Computed values

rev-vdW-DF2 run on the reaction Ru(cod)* → Ru* + cod* on Ru(0001), cod: 1,5-cyclooctadiene (remark: DFT didn't follow the whole path) finished: Ru-C distance in the transition state (breaking bond) = 3.38 Å, magnitude of the transition state's imaginary frequency (rigid slab) = 55 cm-1, net Bader charge on the adsorbate in the transition state = -0.35 e, zero-point correction to the forward barrier = -0.05 eV
rev-vdW-DF2 run on bond scission of adsorbed Ru(CO)3 that gives Ru(CO)2* and CO* on the Al-terminated (100) surface of RuAl finished: Ru-C distance in the transition state (breaking bond) = 3.48 Å, magnitude of the transition state's imaginary frequency (rigid slab) = 155 cm-1, net Bader charge on the adsorbate in the transition state = -3.49 e, zero-point correction to the forward barrier = -0.06 eV